H6OsRa2 [Fm-3m] by r²SCAN -> electron band mass 1.20 m_e
monazite-type CrO4Pb by r²SCAN -> electron band mass 1.10 m_e
Br6In5Tl [C2/m] by r²SCAN+rVV10 -> electron band mass 0.29 m_e
ClCuH6NO6Se2 [Pnma] by r²SCAN -> electron band mass 21.00 m_e
Br6Fr2Re [Fm-3m] by r²SCAN+rVV10 -> electron band mass 2.20 m_e
Br2Cl4Cs2Nb [I4/mmm] by r²SCAN+rVV10 -> electron band mass 3.10 m_e
Mn2O4V [P1] by r²SCAN+U -> electron band mass 24.00 m_e
HoNaSe2 [R-3m] by r²SCAN+rVV10 -> electron band mass 0.49 m_e
Ba2CaCl6 [Immm] by r²SCAN+rVV10 -> electron band mass 1.30 m_e
As2Cu3Rb3 [R-3m] by r²SCAN+rVV10 -> electron band mass 0.44 m_e
O7RuSm3 [Amm2] by r²SCAN -> electron band mass 3.20 m_e
AsBa4ISe2 [P2/m] by r²SCAN+rVV10 -> electron band mass 0.42 m_e